DFT results

gaseous ZnEt2(OMe2) (name: (dimethyl ether)diethylzinc) was studied in B2GP-PLYP-D3(BJ)//ωB97X-D3(BJ) (remark: not checked against measurements; more diffuse functions might bind the anion more; the ion is at best metastable; a dipole-bound anion wouldn't show in this basis), where its adiabatic electron affinity (anion is a weakly bound complex of fragments) equals -0.58 eV. gaseous RuCl3(NH2) (name: amidotrichlororuthenium) was studied in ωB97M-V//ωB97X-D3(BJ) (remark: not checked against measurements; a ground state's spin is unsure), where its adiabatic electron affinity equals 3.43 eV and its anion vertical detachment energy equals 4.19 eV. Within CCSD(T)//ωB97X-D3(BJ), gaseous W(OMe)2 (name: dimethoxotungsten) (remark: not checked against measurements; a ground state's spin is unsure; the ion is at best metastable) is found to have an adiabatic electron affinity of 0.07 eV. Within B2GP-PLYP-D3(BJ)//ωB97X-D3(BJ), gaseous Ga(OSiH3) (name: (siloxo)gallium) (remark: not checked against measurements; more diffuse functions might bind the anion more; the ion is at best metastable) is found to have an adiabatic electron affinity of -0.07 eV and an anion vertical detachment energy of 0.11 eV. Within ωB97M-V//ωB97X-D3(BJ), gaseous CH3CH2CH2CH2OCO (remark: not checked against measurements) is found to have an adiabatic electron affinity of 1.42 eV. Within r2SCAN-D4//ωB97X-D3(BJ), gaseous RuCpCl (name: chloro(cyclopentadienyl)ruthenium) (remark: not checked against measurements; a ground state's spin is unsure) is found to have an adiabatic electron affinity of 0.81 eV and an anion vertical detachment energy of 0.93 eV. gaseous CF2Cl2 (name: dichlorodifluoromethane) was studied in ωB97M-V//ωB97X-D3(BJ) (remark: not checked against measurements), where its EA_ad (anion greatly elongated) equals 0.62 eV and its VDE at the anion's greatly elongated equilibrium geometry equals 3.05 eV. Within CCSD(T)//ωB97X-D3(BJ), gaseous Ni(EtCp) (name: (ethylcyclopentadienyl)nickel) (remark: not checked against measurements; a ground state's spin is unsure) is found to have an adiabatic electron affinity of 0.70 eV and an anion vertical detachment energy of 0.99 eV. Within r2SCAN-D4//ωB97X-D3(BJ), gaseous SiCl(OH)3 (name: chlorotrihydroxysilane) (remark: not checked against measurements; the ion is at best metastable) is found to have an adiabatic electron affinity (anion is a weakly bound complex of fragments) of -0.07 eV and an E(neutral) − E(anion) at the optimised anion geometry (weakly bound fragments) of 3.91 eV. gaseous BCl2(OSiH3) (name: dichloro(siloxy)borane) was studied in r2SCAN-D4//ωB97X-D3(BJ) (remark: not checked against measurements; the ion is at best metastable), where its adiabatic electron affinity equals 0.21 eV and its anion vertical detachment energy equals 1.81 eV. Within CCSD(T)//ωB97X-D3(BJ), gaseous CH3Cl (name: chloromethane) (remark: not checked against measurements) is found to have an adiabatic electron affinity (anion is a weakly bound complex of fragments) of 0.19 eV and an E(neutral) − E(anion) at the optimised anion geometry (weakly bound fragments) of 3.71 eV. gaseous HfMe(NMe2) (name: (dimethylamido)(methyl)hafnium) was studied in CCSD(T)//ωB97X-D3(BJ) (remark: not checked against measurements; the spin-orbit correction may lower a closed shell slightly too much; more diffuse functions might bind the anion more), where its adiabatic electron affinity equals 0.15 eV. gaseous Ir(CO)2 (name: dicarbonyliridium) was studied in ωB97M-V//ωB97X-D3(BJ) (remark: not checked against measurements; unsure, as CCSD(T) disagrees), where its adiabatic electron affinity equals 1.62 eV and its anion vertical detachment energy equals 2.39 eV. Within ωB97M-V//ωB97X-D3(BJ), gaseous WOCl4(AsH3) (name: (arsine)tetrachlorooxotungsten) (remark: not checked against measurements; far from the other functionals) is found to have an adiabatic electron affinity of 3.70 eV. gaseous Zn(NEt2)2 (name: bis(diethylamido)zinc) was studied in ωB97M-V//ωB97X-D3(BJ) (remark: not checked against measurements; the ion is at best metastable), where its adiabatic electron affinity equals -0.26 eV and its anion vertical detachment energy equals 1.03 eV. Within ωB97M-V//ωB97X-D3(BJ), gaseous MoMe3 (name: trimethylmolybdenum) (remark: not checked against measurements; a ground state's spin is unsure) is found to have an adiabatic electron affinity of 0.36 eV and an anion vertical detachment energy of 1.23 eV. gaseous BCl2(NH2) (name: aminodichloroborane) was studied in ωB97M-V//ωB97X-D3(BJ) (remark: not checked against measurements; the ion is at best metastable; a dipole-bound anion wouldn't show in this basis), where its adiabatic electron affinity equals -0.73 eV. gaseous Co(CO) (name: carbonylcobalt) was studied in ωB97M-V//ωB97X-D3(BJ) (remark: not checked against measurements; unsure, as CCSD(T) disagrees; spin-contaminated), where its adiabatic electron affinity equals 0.61 eV. gaseous RuH(CO) (name: carbonylhydridoruthenium) was studied in r2SCAN-D4//ωB97X-D3(BJ) (remark: not checked against measurements; a ground state's spin is unsure), where its adiabatic electron affinity equals 0.68 eV and its anion vertical detachment energy equals 1.59 eV. Within B2GP-PLYP-D3(BJ)//ωB97X-D3(BJ), gaseous SiH(NHMe) (name: hydrido(methylamido)silicon) (remark: not checked against measurements; more diffuse functions might bind the anion more; the ion is at best metastable) is found to have an adiabatic electron affinity of -0.08 eV and an anion vertical detachment energy of 0.14 eV. gaseous Ir(C2Me2) (name: (2-butyne)iridium) was studied in ωB97M-V//ωB97X-D3(BJ) (remark: not checked against measurements; a ground state's spin is unsure), where its adiabatic electron affinity equals 0.60 eV. gaseous CH3CHOCH2CH3 was studied in ωB97M-V//ωB97X-D3(BJ) (remark: not checked against measurements; the ion is at best metastable), where its adiabatic electron affinity equals -0.21 eV. gaseous AlCl2(SMe2) (name: dichloro(dimethyl sulfide)aluminium) was studied in ωB97M-V//ωB97X-D3(BJ) (remark: not checked against measurements), where its adiabatic electron affinity (anion is a weakly bound complex of fragments) equals 1.85 eV. gaseous Me-amd (name: the neutral radical of the N,N'-dimethylacetamidinato ligand) was studied in B2GP-PLYP-D3(BJ)//ωB97X-D3(BJ), where its adiabatic electron affinity equals 1.77 eV.